Calculated properties

SevenNet-l3i5 (machine-learned potential) predicts that Hg2SrSi2 (Imm2) (ε_biax = +2.4% in the (001) plane) has an energy relative to the unstrained cell of 5.492 meV/atom and a mean in-plane stress, positive in tension of 1.524 GPa.
DFT (PBEsol) predicts that LiSbS2 (C2/c) (uniaxially strained by -0.8% along [010]) has an energy relative to the unstrained cell of 0.325 meV/atom and a uniaxial stress, positive in tension of -0.522 GPa.
DFT (r2SCAN) gives marcasite-type RuAs2 (Pnnm) (ε_biax = +1% in the (001) plane) an energy relative to the unstrained cell of 4.348 meV/atom and a mean in-plane stress, positive in tension of 4.037 GPa.
PET-MAD-S 1.6 (machine-learned potential) predicts that HfCaRb2Se4 (C2/m) (uniaxially strained by +2.4% along [100]) has an energy relative to the unstrained cell of 3.392 meV/atom and a uniaxial stress, positive in tension of 1.450 GPa.
DFT (LDA) predicts that MoSeTe (P-6m2) (ε_biax = +2% in the (0001) plane) has an energy relative to the unstrained cell of 9.754 meV/atom and a mean in-plane stress, positive in tension of 3.744 GPa.
DFT (PBEsol) gives rock salt InSb (Fm-3m) (ε_biax = +1.5% in the (001) plane) (remark: doubtful) an energy relative to the unstrained cell of 4.515 meV/atom.
SevenNet-l3i5 (machine-learned potential) gives rock salt ZrN (Fm-3m) (ε_biax = +4.5% in the (110) plane) an energy relative to the unstrained cell of 57.76 meV/atom and a mean in-plane stress, positive in tension of 15.65 GPa.
SevenNet-0 (machine-learned potential) gives SnTi2Ba3O9 (Cmmm) (under biaxial strain of +1.5% in the (010) plane, other dimensions fixed) an energy relative to the unstrained cell of 6.881 meV/atom and a mean in-plane stress, positive in tension of 5.190 GPa.
rigid-ion Morse (force field) gives Ti2SrBaO6 (P4/mmm) (uniaxially strained by -1% along [110]) an energy relative to the unstrained cell of 0.583 meV/atom and a uniaxial stress, positive in tension of -1.506 GPa.
GFN1-xTB (tight binding) gives wurtzite SiGe (P63mc) (-1.2% biaxial strain in the (11-20) plane) an energy relative to the unstrained cell of 3.166 meV/atom and a mean in-plane stress, positive in tension of -1.829 GPa.
GFN1-xTB (tight binding) predicts that Ge4Si3 (R3m) (ε_biax = -2.4% in the (0001) plane) has an energy relative to the unstrained cell of 13.94 meV/atom and a mean in-plane stress, positive in tension of -4.127 GPa.
rigid-ion Morse (force field) predicts that cubic SrTiO3 (Pm-3m) (-2% uniaxial strain along [110]) has an energy relative to the unstrained cell of 4.010 meV/atom and a uniaxial stress, positive in tension of -5.391 GPa.
PET-OMat-S (machine-learned potential) gives HfTi2CN2 (P3m1) (ε_biax = -1.2% in the (0001) plane) an energy relative to the unstrained cell of 5.006 meV/atom and a mean in-plane stress, positive in tension of -6.271 GPa.
MACE-MPA-0 (machine-learned potential) gives Nb2AsP (Cc) (ε_biax = -1.6% in the (001) plane) an energy relative to the unstrained cell of 10.47 meV/atom and a mean in-plane stress, positive in tension of -6.579 GPa.
DFT (LDA) gives alpha-La2S3 (ε_biax = +0.5% in the (001) plane) an energy relative to the unstrained cell of 0.373 meV/atom and a mean in-plane stress, positive in tension of 0.726 GPa.
PET-OMAD-S (machine-learned potential) gives AlInNSb (R3m) (shear strain of +4.5% between the [0001] and [1-100] directions) an energy relative to the unstrained cell of 3.343 meV/atom and a shear stress of 1.079 GPa.
GFN1-xTB (tight binding) gives BN (F-43m) (-1% biaxial strain in the (001) plane) an energy relative to the unstrained cell of 3.162 meV/atom and a mean in-plane stress, positive in tension of -8.723 GPa.
MACE-MPA-0 (machine-learned potential) predicts that Cr2SeTe (Pmn21) (uniaxially strained by +2.4% along [100]) (remark: doubtful) has an energy relative to the unstrained cell of 2.124 meV/atom and a uniaxial stress, positive in tension of 1.344 GPa.
MACE-MPA-0 (machine-learned potential) gives SnMoO4 (Cmmm) (+0.5% biaxial strain in the (001) plane) an energy relative to the unstrained cell of 0.435 meV/atom and a mean in-plane stress, positive in tension of 1.109 GPa.
PET-OMat-S (machine-learned potential) gives SnPbSTe (Pmmn) (uniaxially strained by +2.4% along [001]) an energy relative to the unstrained cell of 1.908 meV/atom and a uniaxial stress, positive in tension of 0.764 GPa.
DFT (PBEsol) gives In2AuNi (P2/m) (ε_biax = -0.75% in the (100) plane) (remark: doubtful) an energy relative to the unstrained cell of 0.694 meV/atom.
MACE-MPA-0 (machine-learned potential) gives MnGeS2 (C2/m) (under biaxial strain of -1.5% in the (001) plane, other dimensions fixed) an energy relative to the unstrained cell of 3.479 meV/atom and a mean in-plane stress, positive in tension of -2.007 GPa.
rigid-ion Morse (force field) gives Zn5MgO6 (P-3m1) (uniaxially strained by -3% along [11-20]) an energy relative to the unstrained cell of 7.862 meV/atom and a uniaxial stress, positive in tension of -9.397 GPa.
PET-OMat-S (machine-learned potential) predicts that Ni3Co3FePt (P4mm) (ε_biax = -1.5% in the (001) plane) has an energy relative to the unstrained cell of 4.305 meV/atom and a mean in-plane stress, positive in tension of -4.106 GPa.
GFN1-xTB (tight binding) gives Ga7N2P5 (R3m) (+1.5% biaxial strain in the (0001) plane) an energy relative to the unstrained cell of 4.266 meV/atom and a mean in-plane stress, positive in tension of 2.228 GPa.
PET-OMat-S+D3(BJ) (machine-learned potential) predicts that 1T-HfS2 (P-3m1) (under biaxial strain of +1.6% in the (0001) plane, other dimensions fixed) has an energy relative to the unstrained cell of 5.789 meV/atom and a mean in-plane stress, positive in tension of 2.657 GPa.
MACE-MPA-0 (machine-learned potential) predicts that Ti2CaSrO6 (I-42m) (ε_biax = -3.6% in the (001) plane) has an energy relative to the unstrained cell of 30.04 meV/atom and a mean in-plane stress, positive in tension of -11.73 GPa.
PET-OMat-S (machine-learned potential) predicts that Zn3Mn (P4/mmm) (ε_biax = -0.8% in the (001) plane) (remark: doubtful) has an energy relative to the unstrained cell of 1.019 meV/atom and a mean in-plane stress, positive in tension of -1.593 GPa.
GFN1-xTB (tight binding) predicts that AlB5N6 (Cm) (ε_biax = -2.4% in the (100) plane) has an energy relative to the unstrained cell of 17.83 meV/atom and a mean in-plane stress, positive in tension of -18.31 GPa.
SevenNet-0+D3(BJ) (machine-learned potential) predicts that Mo2Se3Te (P3m1) (+2.4% biaxial strain in the (0001) plane, other dimensions held) has an energy relative to the unstrained cell of 15.24 meV/atom and a mean in-plane stress, positive in tension of 4.537 GPa.
DFT (PBE) gives GaInTe2 (I222) (ε_biax = +1.6% in the (001) plane) an energy relative to the unstrained cell of 2.099 meV/atom and a mean in-plane stress, positive in tension of 0.679 GPa.
SevenNet-l3i5+D3(BJ) (machine-learned potential) predicts that Ga4Se3S (P3m1) (under biaxial strain of -3.6% in the (0001) plane, other dimensions fixed) has an energy relative to the unstrained cell of 26.80 meV/atom and a mean in-plane stress, positive in tension of -5.439 GPa.